Computed values

- (0 0 1)-oriented perovskite ZnGeO3 surface (space group Pnma), 10.0 Å thick: PET-OMAD-S (machine-learned potential) E_surf 1.3 J m-2
- Mn3FeCo10 (space group Pm): DFT-r2SCAN (remark: doubtful) magnetic moment per atom 1.7 μ_B/atom
- Ca2 Ga6 Zn1 (space group C2/m): DFT-PBEsol V/N 19 Å³/atom
- Rh1 Si2 Ti2 (space group P4/mbm): DFT-r2SCAN V/N 15 Å³/atom
- Al4 Co1 Ni2 (space group R-3m), point defect Au_Ni, site fraction 1/8: HSEsol near-Fermi-level density of states (DOS, window half-width ≈ 0.4 eV) 0.189 states/eV per atom
- (1 0 0)-oriented Cu1 In1 Mg4 surface (space group C2/c), 7.6 Å thick: DFT-HSE06 (remark: doubtful: it includes the strain energy of another functional's geometry) E_surf 0.9 J m-2
- (1 1 0)-oriented Ba1 Cd2 surface (space group Imma), 11.0 Å thick: DFT-r2SCAN average nearest-neighbour interatomic distance 3.137 Å, film thickness measured between the outermost atomic centers 10.05 Å, shortest interatomic distance 2.929 Å
- TiGeO4 (space group C2/m): DFT-HSE06 calculated minimum vertical band gap 4.902 eV
- C3 Cr2 N1 Ti2 (space group R-3m): rev-vdW-DF2 near-Fermi-level density of states (DOS, window half-width ≈ 0.4 eV) 0.564 states/eV per atom
- Br1 Sb1 Sr2 (space group R-3m): DFT-r2SCAN mh* (harmonic average over directions) 0.545 m_e
- C1 Hf3 N5 Zr3 (space group Pmm2): DFT-HSE06 near-Fermi-level density of states (DOS, window half-width ≈ 0.4 eV) 0.224 states/eV per atom
- Cd3Zn5S6Te2 (space group P3m1), P substituting for S (site 2 of 6), 1 in 18: optPBE-vdW (remark: doubtful: it includes the strain energy of another functional's geometry) energy of substitution 2.1 eV
- Y5CuGa4 (space group P4/mmm), (110) surface, 9.8 Å film: r2SCAN+SOC (remark: doubtful: it includes the strain energy of another functional's geometry) E_surf 1.1 J m-2
- Y2Pd2Pt4Si (space group C2/m): DFT-PBEsol (remark: doubtful: the cell and its end members may not have kept one structure) mixing energy relative to Y2Pt6Si and Y2Pd6Si in the R-3m structure -12.80 meV per atom
- C1 Hf4 N7 Zr4 (space group Cm): DFT-PBEsol near-Fermi-level density of states (DOS, window half-width ≈ 0.4 eV) 0.292 states/eV per atom
- (1 0 0)-oriented Ag4 Cl5 Na1 surface (space group I4/mmm), 3.9 Å thick: mTASK calculated Eg 3.8 eV
- layered LiNbO2, point defect Co_Nb, x_Co = 25%: DFT (LDA) (remark: doubtful: the cell isn't fully relaxed) total magnetic moment per cell 0.000 μB, max. atomic spin moment ms 0.000 μB
- delafossite LaCuO2 (space group R-3m), Ge substituting for Cu, 1 in 8: DFT-HSE06 a 3.846 Å, cell length c 16.84 Å, doped-site bond distance d_avg, averaged over the 2 nearest neighbours 1.835 Å, relative change in volume per atom -0.624 %
- (1 0 0)-oriented Mg1 S2 Se1 Zn2 surface (space group Imm2), 7.8 Å thick: r2SCAN+D3(BJ) ionisation energy 6.2 eV
- Co1 Cr1 Ta2 (space group P4/mmm): DFT-r2SCAN V/N 14 Å³/atom
- (1 0 0)-oriented O6 Sc1 Ta1 Ti1 surface (space group P42nm), 7.1 Å thick: DFT-HSE06 EA 4.5 eV
- Sr2LaYO8 (space group Cm): DFT (LDA) near-Fermi-level density of states (DOS, window half-width ≈ 0.4 eV) 0.815 states/eV per atom
- Mo1 S8 Ta2 W1 (space group P3m1), neutral point defect W_Ta (site 1 of 2), supercell size: 48 atoms, reference: pure elements: rev-vdW-DF2 (remark: doubtful: it includes the strain energy of another functional's geometry) defect formation energy 0.7 eV
- Cd1 F6 K1 La1 (space group P-6): DFT-r2SCAN electron effective mass 0.67 m_e